First-principles data

formula  case  functional  remark  equilibrium charge state over the entire bandgap of amorphous InGaZn4O7 [e]
interstitial Zn near the interface of amorphous Al2O3 on amorphous InGaZn4O7  1.9 Å into the amorphous InGaZn4O7 from interface 1, bonded to 4 O at charge +2  TASK  one site in one model; shallow levels aren't counted; includes a wider rearrangement of the stack; the defect moves or rebonds away from this site  2